Computed values

Task: estimate the DFT (r2SCAN) result for KAu(SeO4)2 (C2/m).
Answer: CBM effective mass 1.90 m_e

Q: What does r²SCAN+U give for FeAc3O6 (Cmc2_1, No. 36)?
A: The CBM effective mass is 2.80 m_e.